Calculated properties

## free-standing (01-11) film of 6 cation layers cut from hexagonal (P-3m1) La2O3, indexed on a 3.9 × 3.9 × 6.1 Å cell, 2×1 cell, with 3 × (O replaced by NH) on each face per 55 Å² cell
r²SCAN+rVV10 results
remark: not checked against measurements
surface excess stress parallel to the cell edge of length 7.86 Å (positive values indicate tension): -0.05 N/m
transverse surface stress (90° to the 7.86 Å cell axis, tensile > 0): -0.70 N/m
magnitude of the surface shear stress along the 7.86 Å cell edge: 0.00 N/m